Simulation summary

When a vanadium-for-silicon substitution in 4H-SiC (4H polytype, +1 charge state, Si site with 4 C neighbors at 1.89–1.90 Å) is calculated with r²SCAN (remark: such values missed their lab check; the frozen core may make Si's shifts 10 to 20% too large), the initial-state Si 2p core-level binding-energy shift relative to the perfect crystal, averaged over 11 atoms 3.1 Å from the defect center is 0.50 eV.